Formula  Symmetry  System  Functional  Remark  Result
AlSb  -  chlorine dopant on an antimony site, neutral, Cl relaxed off-center, resembling a vacancy-interstitial pair  r²SCAN + T-matrix and Boltzmann transport  this method missed its lab check  lattice thermal conductivity at 300 K (1e17 defects/cm³) 62.4 W/(m K); lattice thermal conductivity at 300 K (1e18 defects/cm³) 59.1 W/(m K); lattice thermal conductivity at 300 K (1e19 defects/cm³) 41.9 W/(m K); lattice thermal conductivity at 300 K (1e20 defects/cm³) 16.6 W/(m K); lattice thermal conductivity at 300 K (1e21 defects/cm³) 5.35 W/(m K)
rutile TiO₂  P4₂/mnm  platinum dopant on a titanium site, charge +2, spin 1, about C1 symmetry, nucleus: O with 3 Ti at 1.91 to 2.00 Å, 2.76 Å from the atom with the most spin  PBEsol on HSE06 geometries  -  isotropic ¹⁷O hyperfine coupling a -2.15 MHz; axial ¹⁷O hyperfine coupling b (A∥ = a + 2b) -1.31 MHz; quadrupole coupling eQVzz/h of ¹⁷O 1.13 MHz; net spin on the atom (in its Voronoi cell) 0.028 electrons